With DFT (PBE), we obtain for Al2GaS6Sc in #146 a conduction-band effective mass of 0.85 m_e.

With DFT (PBE), we obtain for TiTaSiGe in Pmmm (-1% biaxial strain in the (001) plane) a maximum first-shell bond length around titanium of 2.591 Å and an out-of-plane strain normal to (001) of 0.990 %.

Calculations on MoNbS4 in #187 (ε = +1.5% along [11-20], all other strain components zero) with rev-vdW-DF2 yield a DOS near E_F (about ±0.2 eV) of 0.451 states/eV per atom, a total energy per atom referenced to zero strain of 2.607 meV/atom and a uniaxial stress (+ tensile, − compressive) of 2.818 GPa.

With MACE-MPA-0 (machine-learned potential), we obtain for beta-N4Sn3 in #176 a min. optical phonon freq. at Γ (imag. as negative) of -47.20 cm-1.

Calculations on BC2Nb in #186 with PET-OMat-S (machine-learned potential) yield a formation energy from the elements of 0.61 eV/atom.

Calculations on CoCu3 in #225 with EAM (force field) (remark: not the ground state) yield an average volume per atom of 12.2 Å^3/atom.

Calculations on AsLi2NPb in #123 (+1% equibiaxial strain in (001)) with optB88-vdW (remark: without LO-TO splitting) yield an ω_max(Γ) of 502 cm-1.

With DFT (PBE), we obtain for wurtzite AlN (-2% axial strain in the [0001] direction) a directionally averaged hole effective mass (harmonic mean) of 0.657 m_e, a total energy per atom referenced to zero strain of 4.172 meV/atom and a uniaxial stress (+ tensile, − compressive) of -6.065 GPa.

With DFT (PBEsol), we obtain for Al2GaN3 in #164 ((10-10) plane strained biaxially by +3.6%, remaining dimensions unchanged) a mean nearest-neighbour distance of 2.067 Å, a minimum first-shell distance around Ga of 2.121 Å and a maximum first-shell bond length around gallium of 2.151 Å.

With MACE-MPA-0 (machine-learned potential), we obtain for Ge5Sb8Si in #6 a G_VRH of 8.99 GPa, a VRH Young's modulus of 23.50 GPa, a Poisson's ratio (Hill) of 0.307, a polycrystalline longitudinal sound velocity of 2.530 km/s, a polycrystalline transverse sound velocity of 1.335 km/s and a Debye temperature from elastic wave velocities of 139.8 K.

Calculations on SbGaNAs in Pmm2 with DFT (PBE) yield an average volume per atom of 20.1 Å^3/atom.

Calculations on NbO4V in #65 with SCAN (remark: doubtful: it includes the strain energy of another functional's geometry) yield a total energy with respect to the Pc structure of 36.78 meV/atom.

Calculations on B2 TiCo in Pm-3m with DFT-LDA yield a DOS near E_F (about ±0.2 eV) of 1.300 states/eV per atom, an average v_F of 3.132 10⁵ m/s and a largest atomic spin magnetic moment of 0.517 Bohr magnetons.

With DFT (PBE), we obtain for a 2D sheet of S6SnTiZr a mean nearest-neighbour distance of 2.487 Å, a thickness between the outermost atoms of 2.898 Å, a lattice parameter a of 6.262 Å and an average nearest-neighbor distance at the 6-coordinate Sn site of 2.587 Å.

Calculations on As3In4P in #160 (+3% equibiaxial strain in (0001)) with GFN1-xTB (tight binding) yield a total energy per atom referenced to zero strain of 13.48 meV/atom and a ⟨σ_∥⟩ (tension positive) of 2.568 GPa.

Calculations on CdO in #154 (in the unit cell of HgO) with PBE+D3(BJ) (remark: doubtful) yield a DOS near E_F (about ±0.4 eV) of 0.051 states/eV per atom.